Computed values

ωB97X-D3(BJ) gives the transition state of the gas-phase ligand exchange Ni(acac)2 + Al(CH3)3 → Ni(acac)(CH3) + Al(acac)(CH3)2 (triplet path, step 2 of 2; acac: acetylacetonate) a N_α − N_β on the first reactant fragment of 1.84.